We ran r2SCAN+rVV10 on a surface O atom (bonded to 2 Ga, and to Ga of the adsorbate; level with the adsorbate-free surface's top heavy atom) beside reacted GaMe3 (split into C2H6Ga (on O) and CH3 (on Ga)) on bare (010) β-Ga2O3 (at a coverage of 0.73/nm²) (remark: the surface is metastable, as it has a lower form; other products may be lower) and found that its length of the shortest oxygen–gallium bond is 1.87 Å, its largest bond length d(O–Ga) is 1.91 Å and its oxygen–gallium bond distance to the adsorbate is 1.92 Å.